When monoclinic ordered Ga₀.₅Al₀.₅Sb in P2/m is calculated with DFT-PBEsol, the shear modulus (Hill average) is 26.25 GPa, the Young's modulus (Hill average) is 66.97 GPa, the Poisson's ratio (Hill average) is 0.276, the Vickers hardness (empirical estimate) is 3.964 GPa, the longitudinal speed of sound in a polycrystal is 4.201 km/s and the transverse speed of sound in a polycrystal is 2.338 km/s. Measurements on Ga0.5Al0.5Sb (alloy, F-43m) find a Knoop hardness of 335 kgf/mm² (polycrystal).